DFT results

Formula, Space group, System, Functional, Remark, Surface formation energy [J/m2]
tetragonal Sc3Ru2Cu, P4/mmm, "(110) facet, 6.8-Å-thick slab", r2SCAN+rVV10, -, 2.16
Ra2YMoO6, Fm-3m, "(110) surface, 6.0 Å film", HISS, doubtful: it includes the strain energy of another functional's geometry, 1.17
Ti3InS6, R-3, "(11-20) surface, 11.6 Å film", DFT-HSE06, doubtful: it includes the strain energy of another functional's geometry, 0.34
cubic NiSeS, P213, "(001) facet, 14.2-Å-thick slab", DFT-HSE06, doubtful: it includes the strain energy of another functional's geometry, -0.15